When AgNb4O13As (space group Cmcm, no. 63) is calculated with r²SCAN, the hole mass (along c) is 8.2 m_e, the hole mass (along a) is 21 m_e and the hole mass (along b) is 25 m_e. We ran r2SCAN+rVV10 on InCdSbTe (space group R3m, no. 160) and found that its hole mass (in the ab plane) is 0.28 m_e and its hole mass (along c) is 1.2 m_e. We ran r2SCAN+U+rVV10 on CrO5As (space group P21/c, no. 14) and found that its hole mass (at 2° from the normal to the ab plane) is 5.4 m_e, its hole mass (along b) is 5.6 m_e and its hole mass (at 2° from a) is 9.1 m_e. When CuCm4O7 (space group C2/m, no. 12) is calculated with r²SCAN, the hole mass (along b) is 1.5 m_e, the hole mass (at 14° from the normal to the ab plane) is 12 m_e and the hole mass (at 14° from a) is 16 m_e. When SnKBr3 (space group Cmcm, no. 63) is calculated with r2SCAN+rVV10, the hole mass (along c) is 0.38 m_e, the hole mass (along a) is 0.85 m_e and the hole mass (along b) is 0.87 m_e. We ran r2SCAN+U on MnV3Sb2(PO4)6 (space group P1) and found that its hole mass (at 5° from [111]) is 16 m_e, its hole mass (at 12° from a) is 22 m_e and its hole mass (at 12° from [01−1]) is 31 m_e. We ran r2SCAN+U on MoLi2Na2O4 (space group P-1, no. 2) and found that its hole mass (at 17° from the normal to the ab plane) is 2.6 m_e and its hole mass (at 19° from a) is 42 m_e. When SnCoLi4O6 (space group C2, no. 5) is calculated with r2SCAN+U, the hole mass (along b) is 3.2 m_e, the hole mass (at 18° from the normal to the ab plane) is 3.5 m_e and the hole mass (at 18° from a) is 20 m_e. We ran r2SCAN+rVV10 on Sc7PtBr12 (space group R-3, no. 148) and found that its hole mass (in the ab plane) is 7.5 m_e and its hole mass (along c) is 9.0 m_e. We ran r²SCAN on ZrLiNaSe3 (space group P21/m, no. 11) and found that its hole mass (along b) is 0.22 m_e, its hole mass (along [101]) is 1.6 m_e and its hole mass (at 18° from [10−1]) is 5.2 m_e. When C13H14Cl2CoN2 (space group Imm2, no. 44) is calculated with r2SCAN+rVV10, the hole mass (along b) is 1.0 m_e and the hole mass (along c) is 1.3 m_e. We ran r2SCAN+rVV10 on CdHgRb2Cl6 (space group I4/m, no. 87) and found that its hole mass (in the ab plane) is 0.65 m_e and its hole mass (along c) is 5.3 m_e. We ran r2SCAN+rVV10 on Ga2BaTe2S2 (space group Cccm, no. 66) and found that its hole mass (along c) is 0.35 m_e, its hole mass (along a) is 1.0 m_e and its hole mass (along b) is 10 m_e. When Rh3PdNa3O8 (space group R-3m, no. 166) is calculated with r²SCAN, the hole mass (in the ab plane) is 7.0 m_e and the hole mass (along c) is 8.6 m_e. When Sc2GeAt2 (space group R-3m, no. 166) is calculated with r2SCAN+rVV10, the hole mass (in the ab plane) is 0.34 m_e and the hole mass (along c) is 4.2 m_e. When In2TlK3Br6 (space group C2/m, no. 12) is calculated with r2SCAN+rVV10, the hole mass (at 25° from c) is 2.8 m_e, the hole mass (at 12° from [101]) is 7.2 m_e and the hole mass (along b) is 8.2 m_e. We ran r2SCAN+rVV10 on C2H12F5N6Sb (space group C2/m) and found that its hole mass (along b) is 6.2 m_e, its hole mass (at 2° from a) is 12 m_e and its hole mass (at 2° from the normal to the ab plane) is 32 m_e. When CH7ClCuN2O6 (space group Pnma, no. 62) is calculated with r2SCAN+rVV10, the hole mass (along b) is 3.8 m_e and the hole mass (along a) is 19 m_e. When BaZnO2 (space group R-3m) is calculated with r²SCAN, the hole mass (in the ab plane) is 2.3 m_e and the hole mass (along c) is 1.2 m_e. When Li5ReO5 (space group C2/m) is calculated with r²SCAN, the hole mass (along b) is 2.2 m_e and the hole mass (at 26° from [101]) is 3.1 m_e. We ran r²SCAN on Pb2TiGeO6 (space group P4mm) and found that its hole mass (in the ab plane) is 0.49 m_e and its hole mass (along c) is 1.6 m_e. We ran r²SCAN on SiO2 (space group P21/c, no. 14) and found that its hole mass (along b) is 3.2 m_e, its hole mass (at 2° from the normal to the bc plane) is 3.3 m_e and its hole mass (at 2° from c) is 5.2 m_e. We ran r²SCAN on Hf2CaSrO6 (space group Imm2, no. 44) and found that its hole mass (along a) is 1.1 m_e, its hole mass (along c) is 1.4 m_e and its hole mass (along b) is 5.2 m_e. When AuBiS2 (space group P1, no. 1) is calculated with r2SCAN+rVV10, the hole mass (at 17° from [1−10]) is 0.34 m_e, the hole mass (at 12° from [110]) is 2.3 m_e and the hole mass (at 9° from the normal to the ab plane) is 2.5 m_e.